Calculated properties

reduced-density amorphous InGaZnO4 (ρ = 4.75 g cm⁻³), O atom (bonded to 1 Ga and 2 Zn; 3.64 Å from the defect) at interstitial H (charge -1; as a hydroxyl; nearest metals Zn at 2.5 Å, In at 2.9 Å, Ga at 3.3 Å, Ga at 3.4 Å and Zn at 3.6 Å) / r²SCAN (remark: such values missed their lab check; a learned potential made the glass; it may ionize in a larger cell; metals trap two of the electrons, and in HSE06 such forms are almost never as stable as charge +1) / C_Q (e²qQ/h) of ¹⁷O: 5.56 MHz / quadrupolar asymmetry: 0.32